DFT results

When CsGd2Ag3Te5 (space group Cmcm, No. 63) is calculated with DFT-r2SCAN, the density is 6.64 g/cm3, the energy above the convex hull of competing phases is -23 meV/atom and the E_coh per atom is 3.66 eV per atom.

When ordered BeGeAs0.5P1.5 (space group C2, No. 5) is calculated with DFT-r2SCAN, the density is 3.81 g/cm3, the energy above the convex hull of competing phases is 4 meV/atom and the E_coh per atom is 3.86 eV per atom.

When Sc5ZrN4 (space group Cm, No. 8) is calculated with DFT-r2SCAN, the density is 4.37 g/cm3, the energy above the convex hull of competing phases is 47 meV/atom, the E_coh per atom is 6.21 eV per atom and the density of states at the Fermi level is 0.44 per eV per atom.

We ran DFT-r2SCAN on CsCl-type SmZn and found that its density is 7.56 g/cm3, its energy above the convex hull of competing phases is -16 meV/atom and its density of states at the Fermi level is 1.10 per eV per atom.

We ran DFT-r2SCAN on MgZrN2 (space group P3m1, No. 156) and found that its density is 4.70 g/cm3, its energy above the convex hull of competing phases is 96 meV/atom and its E_coh per atom is 5.76 eV per atom.

We ran DFT-PBEsol on NiAuBi3 (space group P2_1/m, No. 11) and found that its density is 12.19 g/cm3, its energy above the convex hull of competing phases is 20 meV/atom and its density of states at the Fermi level is 0.46 per eV per atom.

We ran DFT-r2SCAN on HfW15B16 (space group C2, No. 5) and found that its density is 15.43 g/cm3, its energy above the convex hull of competing phases is 28 meV/atom, its E_coh per atom is 7.43 eV per atom and its density of states at the Fermi level is 0.37 per eV per atom.

We ran r2SCAN+rVV10 on BaCaHgTe3 (space group Cmcm, No. 63) and found that its density is 6.19 g/cm3, its energy above the convex hull of competing phases is 16 meV/atom and its E_coh per atom is 3.50 eV per atom.

When Mg8Cd4Zn3SnS16 (space group Cm) (no spin) is calculated with r2SCANh, the density is 3.32 g/cm3.

When CsDyCdSe3 (space group Cmcm, No. 63) is calculated with DFT-HSE06, the density is 5.52 g/cm3 and the energy above the convex hull of competing phases is -5 meV/atom. In the lab, it shows a density of 5.755 g/cm³ (orthorhombic, 153 K, X-ray density).

We ran r2SCAN+rVV10 on La3Si2O (space group P-1, No. 2) and found that its density is 5.36 g/cm3, its energy above the convex hull of competing phases is 66 meV/atom, its E_coh per atom is 5.74 eV per atom and its density of states at the Fermi level is 0.45 per eV per atom.

When Al7Ta16AsO48 (space group Fmmm) (no spin) is calculated with DFT-r2SCAN, the density is 8.34 g/cm3 and the E_coh per atom is 7.02 eV per atom.

We ran DFT-r2SCAN on Ti6IrGa (space group Pm-3) and found that its density is 7.14 g/cm3, its energy above the convex hull of competing phases is 9 meV/atom, its E_coh per atom is 5.23 eV per atom and its density of states at the Fermi level is 0.65 per eV per atom.

When InAsTe3 (space group P2_1/m, No. 11) is calculated with rev-vdW-DF2, the density is 6.34 g/cm3, the energy above the convex hull of competing phases is 14 meV/atom and the density of states at the Fermi level is 0.12 per eV per atom.

When KTl4Se2I (space group I4/mcm, No. 140) is calculated with r2SCAN+rVV10, the density is 7.48 g/cm3, the energy above the convex hull of competing phases is 19 meV/atom and the E_coh per atom is 2.87 eV per atom.

We ran DFT-r2SCAN on La5Sb3 (space group P6_3/mcm, No. 193) and found that its density is 6.63 g/cm3, its energy above the convex hull of competing phases is 15 meV/atom, its E_coh per atom is 4.59 eV per atom and its density of states at the Fermi level is 0.80 per eV per atom.